Computed values

crystal  space group  case  theory  remark  smallest-magnitude principal value of the ¹¹B hyperfine tensor [MHz]  principal ¹¹B hyperfine coupling constant with the second-largest absolute value [MHz]  boron-11 HFC principal value (largest in magnitude) [MHz]  core-polarization contribution to the ¹¹B isotropic hyperfine coupling constant [MHz]
BN  F-43m  B on N's site, charge -1, spin 1/2, about C3v symmetry, nucleus: B with 4 B at 1.60 to 1.73 Å, part of the defect and with the most spin  HSE  in a test radical the isotropic part was over 25% off the all-electron value  -30.6  -30.6  65.9  -39.1